Calculated properties

compound; symmetry; system; functional; remark; result
(11-20)-oriented ordered ZnS0.4Te0.6 surface; R3m, rhombohedral; d_slab = 8.2 Å; GGA-PBEsol; -; "average nearest-neighbor distance 2.401 Å; distance between the top and bottom atomic planes of the slab 7.029 Å; separation of the closest pair of atoms 2.256 Å"
GeSi2O6; C2, monoclinic; neutral O vacancy defect (site 2 of 3), 36-atom cell, μi = μi(pure element); GGA-PBE; -; E_form 4.0 eV
ordered Sn0.125Si0.375Ge0.5; P-43m, cubic; -; DFT-LDA; -; "S-wave velocity of the polycrystalline material 3.395 km/s; θD^el 398.5 K"
PtCu3Al6; P3m1, trigonal; neutral Cu vacancy defect (site 2 of 3), 30-atom cell, μi = μi(pure element); rev-vdW-DF2; doubtful: it includes the strain energy of another functional's geometry; E_form 0.2 eV